First-principles data

Task: estimate the ωB97M-V/C-PCM//B3LYP-D4 result for the aqueous cleavage of the Zr-O bond of Zr(OH)3-OZr(OH)3 (a cluster model of ZrO2) by HF (2 further explicit waters, etchant at 1 mol/L, a path on which the metal first binds the new group) (remark: this method missed its lab check; includes the metal's uptake of water; the metal may hold too few waters; forms with a further bridge, which can be much lower, were left out).
Answer: ΔG of the reactant complex vs. separated reactants (25 °C) -62.9 kJ mol⁻¹, free energy of the Zr–F bond-forming transition state TS1 relative to the isolated reactants at 25 °C -47.7 kJ mol⁻¹, Gibbs free energy of the first intermediate (bond intact, new non-water ligand on the metal) relative to the separated reactants at 25 °C -132.5 kJ mol⁻¹, relative free energy of the second transition structure (H transfer) at 25 °C, with the sum of the isolated reactants set to zero -75.8 kJ mol⁻¹, ΔG of the second intermediate vs. separated reactants (bond intact, new ligand other than H2O on the metal, 25 °C) -142.5 kJ mol⁻¹ and Gibbs energy ΔG of the Zr–O bond-breaking transition state TS3 at 25 °C referenced to infinitely separated reactants -68.8 kJ mol⁻¹

Task: estimate the PBE0-D3(BJ)/SMD//B3LYP-D4 result for the wet-etch step in which aqueous HF2⁻ breaks the Ge-Si bond of the SiGe cluster model GeH2(SiH3)-SiH3 (2 further explicit waters, etchant at 1 mol/L, direct path with no adduct) (remark: this method missed its lab check).
Answer: ΔG of the reactant complex vs. separated reactants (25 °C) 27.4 kJ mol⁻¹, relative free energy of the TS (Ge-F formation, Ge-Si cleavage and H transfer, separated reactants = 0, 25 °C) 161.8 kJ mol⁻¹ and G(product complex) − G(separated reactants) at 25 °C 37.9 kJ mol⁻¹

Q: What does PBE0-D3(BJ)/SMD//B3LYP-D4 give for aqueous-phase rupture of the Si-H bond of the Si model Si(SiH3)F2-H by HF accompanied by H3O⁺ (3 further explicit waters, etchant at 1 mol/L, its parts already together, associative path) (remark: this method missed its lab check)?
A: The ΔG of the reactant complex vs. separated reactants (25 °C) is 35.0 kJ mol⁻¹, the ΔG(separated reactants → intermediate adduct) at 25 °C is 43.2 kJ mol⁻¹, the ΔG(TS2, Si–H cleavage + H transfer) vs. separated reactants at 25 °C is 65.0 kJ mol⁻¹ and the G(product complex) − G(separated reactants) at 25 °C is -63.6 kJ mol⁻¹.

Task: estimate the ωB97M-V/SMD//B3LYP-D4 result for the aqueous oxidation of the Si-Ge bond of Si(OH)F2-GeH3 (a cluster model of SiGe) by H2O2 (3 further explicit waters, etchant at 1 mol/L, multistep oxidation) (remark: this method missed its lab check).
Answer: ΔG of the reactant complex vs. separated reactants (25 °C) 25.7 kJ mol⁻¹, ΔG(separated reactants → intermediate adduct) at 25 °C 47.7 kJ mol⁻¹, Gibbs free energy of TS2 (Ge–O bond formation, Si–Ge and O–O bond cleavage, H transfer) relative to the separated reactants at 25 °C 69.7 kJ mol⁻¹ and G(product complex) − G(separated reactants) at 25 °C -454.8 kJ mol⁻¹

Task: estimate the LC-ωPBE-D3(BJ)/SMD//B3LYP-D4 result for the aqueous cleavage of the Ge-Ge bond of Ge(OGeH3)2(GeH3)-GeH3 (a cluster model of germanium under its native oxide) by HF2⁻ (3 further explicit waters, etchant at 1 mol/L, direct path with no adduct) (remark: this method missed its lab check).
Answer: ΔG of the reactant complex vs. separated reactants (25 °C) 24.3 kJ mol⁻¹, relative free energy of intermediate 1 from the separated reactants, bond broken and center carrying a new group, 25 °C 125.1 kJ mol⁻¹, Gibbs free energy ΔG at 25 °C of the second transition state, in which the Ge–F bond forms and hydrogen is transferred, referenced to infinitely separated reactants 141.1 kJ mol⁻¹, free energy of intermediate 2, with the bond cleaved and a new group on the centre, relative to the isolated reactants at 25 °C 131.0 kJ mol⁻¹ and G(product complex) − G(separated reactants) at 25 °C 4.9 kJ mol⁻¹

Task: estimate the ωB97M-V/SMD//B3LYP-D4 result for the splitting of Si(OH)3-Si(SiH3)(GeH3)2 (a cluster standing in for SiGe) at its Si-Si bond by HF in water (3 further explicit waters, etchant at 1 mol/L, associative path) (remark: this method missed its lab check).
Answer: ΔG of the reactant complex vs. separated reactants (25 °C) 14.7 kJ mol⁻¹, G_rel of the Si–F bond-forming, H-transfer transition state TS1 (25 °C, zero at separated reactants) 52.0 kJ mol⁻¹, Gibbs free energy of the first intermediate (adduct) relative to the separated reactants at 25 °C 39.4 kJ mol⁻¹, Gibbs energy change from the separated reactants to transition state 2 (Si–Si bond scission) at 25 °C 54.5 kJ mol⁻¹, free energy of intermediate 2, with the bond cleaved and a new group on the centre, relative to the isolated reactants at 25 °C 36.5 kJ mol⁻¹ and G(product complex) − G(separated reactants) at 25 °C -100.4 kJ mol⁻¹

Q: What does r2SCAN-D4/SMD//B3LYP-D4 give for the H2PO4⁻-induced splitting of the Si–N bond of the water-solvated silicon nitride cluster Si(NH2)F2-NHSiH3 (3 further explicit waters, etchant at 1 mol/L, associative path) (remark: this method missed its lab check)?
A: The ΔG of the reactant complex vs. separated reactants (25 °C) is 13.8 kJ mol⁻¹, the G_rel of the Si–O bond-forming, H-transfer transition state TS1 (25 °C, zero at separated reactants) is 33.4 kJ mol⁻¹, the Gibbs free energy of the first intermediate (adduct) relative to the separated reactants at 25 °C is -38.9 kJ mol⁻¹, the Gibbs free energy of TS2 (Si–O bond formation) relative to the separated reactants at 25 °C is -3.7 kJ mol⁻¹, the ΔG(IM2) relative to isolated reactants (adduct, T = 25 °C) is -20.9 kJ mol⁻¹ and the Gibbs free energy of TS3 (H transfer) relative to the separated reactants at 25 °C is -25.2 kJ mol⁻¹.

Q: What does ωB97M-V/SMD//B3LYP-D4 give for the wet-etch step in which aqueous HF2⁻ breaks the Si-Ge bond of the SiGe cluster model Si(OH)2F-GeH3 (3 further explicit waters, etchant at 1 mol/L, associative path) (remark: this method missed its lab check)?
A: The ΔG of the reactant complex vs. separated reactants (25 °C) is 15.3 kJ mol⁻¹, the free energy of the Si–F bond-forming transition state TS1 relative to the isolated reactants at 25 °C is 28.1 kJ mol⁻¹, the Gibbs free energy of the first intermediate (adduct) relative to the separated reactants at 25 °C is 10.6 kJ mol⁻¹, the G_rel(TS2) at 25 °C (Si–Ge bond rupture, isolated reactants = 0) is 40.6 kJ mol⁻¹, the free energy of intermediate 2, with the bond cleaved and a new group on the centre, relative to the isolated reactants at 25 °C is 13.4 kJ mol⁻¹ and the ΔG(separated reactants → TS3) at 25 °C with 3 H transfers in TS3 is 20.2 kJ mol⁻¹.